With DD-RSH-CAM, we obtain for K incorporated on the Al sublattice in ordered Ga₀.₂₅Al₀.₇₅P (P4̄3m) (an ordered alloy) a zero phonon line (electron capture at charge 0) of 1.29 eV, a relaxation energy (electron capture at charge 0) of 0.18 eV, a mean phonon energy (electron capture at charge 0) of 29 meV, a classical barrier to nonradiative capture (electron capture at charge 0) of 1.74 eV, an emission peak if radiative (electron capture at charge 0) of 1.11 eV and an emission width at 300 K (electron capture at charge 0) of 0.24 eV.